With DD-r²SCAN, we obtain for the Bi-Zn pair (BiSi–ZnSi) in silicon-I (charge-state-specific ground-state geometry) a ΔV_rel (q = -1, E_F = E_V) of 16.0 Å³, a relaxation volume for q = -1, E_F at the CBM of 18.7 Å³, a strain derivative of the defect formation energy, dE_f/dε, for biaxial tension in the (001) plane, q = -1, E_F at the VBM of -125 meV/%, a minimum ∂E_form/∂ε over orientations, uniaxial tension along [110] with lateral relaxation, charge state -1, Fermi level at E_v of -63 meV/% and a max ∂E_form/∂ε for [110] uniaxial stress, tension positive, maximum taken over orientations, charge state q = -1, ε_F = VBM of -54 meV/%.
With RPBE//r²SCAN+rVV10, we obtain for the etch step (*O)SiF3 + HF(g) + H2O(g) → *OH + H2O(g) + SiF4(g) (HF breaking the last Si-O back bond, with H2O as the proton's relay; once the site has reacted with 2 HF) on α-quartz SiO2(10-10) with 7.6 vicinal silanols per nm² (1.31 nm² cell) (remark: r2SCAN+rVV10 missed its lab check on barriers; a higher saddle may lie on the way; a lower path may exist; the saddle covers only a later part of the step; the saddle covers only part of the step) an energy barrier for the back reaction from the adsorbed product complex of 1.49 eV.
With r²SCAN+rVV10 + SOC, we obtain for an extra N atom at an interstitial site inside free-standing monolayer InSe (remark: such values missed their lab check) a (+/0) level relative to the valence band maximum of 0.12 eV, a (+/0) level's depth below the conduction band minimum of 1.93 eV, an ε(+1/0) vs. vacuum of -6.12 eV, a (0/-) level relative to the valence band maximum of 0.99 eV, a (0/-) level's depth below the conduction band minimum of 1.06 eV and an ε(0/-1) vs. vacuum of -5.25 eV.
With HSE06-D3(BJ)//r²SCAN+rVV10, we obtain for the ligand transfer F* + AlCl2(CH3) → Cl* + AlFCl(CH3), which hands Cl to a top Zr atom (originally bonded to 6 F) on β-ZrF₄ (1̄11) facet (cell area 1.80 nm²) (remark: r2SCAN+rVV10 missed its lab check on barriers; a higher saddle may lie on the way) an E_a from the adsorbed state of 0.62 eV, a saddle-point energy relative to the separated reactants of -1.00 eV, an energy barrier of the back reaction from the adsorbed products of 0.33 eV and a largest cumulative energy rise from any state to a later one on the reaction and desorption pathway of 1.64 eV.